compound & symmetry & case & theory & remark & result \\
\hline
unsupported 8-cation-layer Hf$_{0.5}$Zr$_{0.5}$O$_{2}$ (112) slab cleaved from the tetragonal P42/nmc phase & - & indices defined for lattice constants 3.6, 3.6, 5.2 Å, hafnium and zirconium occupying alternate planes, double-sided adsorption with 4 H$_{2}$O per side in a 37 Å² cell & r2SCAN+rVV10 & the same calculation in HSE06 missed its lab check; it may have no barrier to the lower form; sensitive to the arrangement of H; only metastable; the k-mesh can miss a band edge & bulk-referenced ionization potential (average of the two surfaces) 6.33 eV \\
zinc- and tin-codoped wurtzite AlN, with 4.17% and 4.17% of cation sites occupied, respectively & - & stress-free, Al$_{44}$Zn$_{2}$Sn$_{2}$N$_{48}$ SQS supercell, one configuration & r2SCAN & the same calculation in r2SCAN+rVV10 missed its lab check & ε$_{xx}$^∞ (x ⊥ c) 4.35; high-frequency dielectric constant parallel to the c axis 4.55 \\
polar orthorhombic (Pca21) Hf0.5Zr0.5O2 with Ga on 6.25% of the cation sites and Ta on 6.25% of the cation sites & - & stress-free, one quasi-random Hf14Zr14Ga2Ta2O64 cell & LDA & - & ⟨ε^S⟩, static relative permittivity 23.4; κ along the long axis a (static, fixed strain) 20.1; b-axis static k value at fixed strain 25.9; static dielectric tensor component ε$_{33}$ at fixed strain, with 3 along the polar axis c 24.2 \\
NiSi$_{2}$ & Fm$\bar{3}$m & shear displacement of 1/2[1$\bar{1}$0] across the (111) slip plane, 1.58 Å between the planes across the cut, both in-plane directions elongated by 2% & r2SCAN & - & magnitude of the slip vector 3.885 Å \\